tetragonal BiOBr (P4/nmm) was studied in HSE06+D3, where its density equals 7.847 g/cm³, its mean distance to the nearest neighbour equals 2.599 Å, its lattice constant a equals 3.897 Å, its lattice constant c equals 8.498 Å and its mean distance from the Bi site to its 4 nearest neighbours equals 2.313 Å. Experiment gives it a density of 8.082 g/cm³ (tetragonal, 288 K) and a = 3.928, c = 8.116 Å (tetragonal).
Pb3Sr (Pm-3m, #221) was studied in r2SCAN, where its density equals 9.382 g/cm³, its mean distance to the nearest neighbour equals 3.540 Å, its lattice constant a equals 5.007 Å and its mean distance from the Sr site to its 12 nearest neighbours equals 3.540 Å.
PtF2 (Pa-3, #205) was studied in r2SCAN, where its density equals 9.888 g/cm³, its mean distance to the nearest neighbour equals 2.201 Å, its lattice constant a equals 5.390 Å and its mean distance from the Pt site to its 6 nearest neighbours equals 2.201 Å.
Within HSE06, In2Ge2O7 (Fd-3m) (+2.4% uniaxial strain along [110]) is found to have a density of 6.976 g/cm³, a mean distance to the nearest neighbour of 1.938 Å, a shortest distance from Ge to its first shell of neighbours of 1.854 Å, a longest distance from Ge to its first shell of neighbours of 1.930 Å and a mean transverse strain of -0.774 %.
Within r2SCAN, Cd2GeSe4 (Aem2) is found to have a density of 5.328 g/cm³, a mean distance to the nearest neighbour of 2.467 Å, a lattice constant a of 8.124 Å, a lattice constant b of 7.994 Å and a lattice constant c of 11.77 Å.
C34H42N6NiS4 (P-1, #2) (P = 1 GPa) was studied in r2SCAN+D3(BJ), where its density equals 1.494 g/cm³, its mean distance to the nearest neighbour equals 1.163 Å, its shortest distance from Ni to its first shell of neighbours equals 2.133 Å, its longest distance from Ni to its first shell of neighbours equals 2.156 Å and its change in volume equals -8.241 %.
Within PBEsol, Hf2CuScN4 (Cmcm, #63) is found to have a density of 9.576 g/cm³, a mean distance to the nearest neighbour of 2.055 Å, a lattice constant a of 3.148 Å, a lattice constant b of 10.45 Å, a lattice constant c of 11.00 Å and a mean distance from the Sc site to its 2 nearest neighbours of 2.150 Å.
Within r2SCAN+D3(BJ), SnTeSe4 (C2/m) is found to have a density of 5.776 g/cm³, a mean distance to the nearest neighbour of 2.739 Å, a lattice constant a of 14.09 Å, a lattice constant b of 3.885 Å, a lattice constant c of 6.711 Å and a β of the conventional cell of 118.4 °.
CrCu5 (Cmmm) was studied in PBEsol, where its density equals 8.639 g/cm³, its mean distance to the nearest neighbour equals 2.527 Å, its lattice constant a equals 3.667 Å, its lattice constant b equals 10.76 Å, its lattice constant c equals 3.603 Å and its mean distance from the Cu site to its 12 nearest neighbours equals 2.557 Å.
Within r2SCAN, Zr3SiAs (Cmcm, #63) is found to have a density of 5.975 g/cm³, a mean distance to the nearest neighbour of 2.631 Å, a lattice constant a of 3.734 Å, a lattice constant b of 12.41 Å, a lattice constant c of 9.037 Å and a mean distance from the As site to its 6 nearest neighbours of 2.644 Å.
Within r2SCAN, Y3NbO7 (Cmcm) is found to have a density of 5.457 g/cm³, a mean distance to the nearest neighbour of 2.086 Å, a lattice constant a of 10.54 Å, a lattice constant b of 7.296 Å, a lattice constant c of 7.463 Å and a mean distance from the Y site to its first shell of neighbours of 2.341 Å.
Zn3MgSe3Te (Imm2, #44) was studied in HSE06, where its density equals 4.781 g/cm³, its mean distance to the nearest neighbour equals 2.514 Å, its lattice constant a equals 8.299 Å, its lattice constant b equals 8.331 Å, its lattice constant c equals 11.75 Å and its mean distance from the Mg site to its 4 nearest neighbours equals 2.607 Å.
Within r2SCAN, KGaBr6 (P1) is found to have a density of 3.245 g/cm³, a mean distance to the nearest neighbour of 2.498 Å, a lattice constant a of 6.353 Å, a lattice constant b of 6.653 Å, a lattice constant c of 7.336 Å and a mean distance from the K site to its 10 nearest neighbours of 3.634 Å.
CuBa2Cl6 (I4/mmm, #139) was studied in r2SCAN, where its density equals 4.029 g/cm³, its mean distance to the nearest neighbour equals 2.694 Å, its lattice constant a equals 4.968 Å, its lattice constant c equals 18.40 Å and its mean distance from the Cl site to its first shell of neighbours equals 3.175 Å.
AgSn (P4mm) was studied in r2SCAN, where its density equals 8.556 g/cm³, its mean distance to the nearest neighbour equals 2.969 Å, its lattice constant a equals 3.341 Å, its lattice constant c equals 11.82 Å and its shortest distance from Sn to another atom equals 2.986 Å.
Within HSE06, Al3Ga3In2As8 (P3m1, #156) (P3m1 ordered phase, 40% dissimilar pairs) is found to have a density of 4.798 g/cm³, a mean distance to the nearest neighbour of 2.481 Å, a lattice constant a of 4.077 Å and a lattice constant c of 26.90 Å.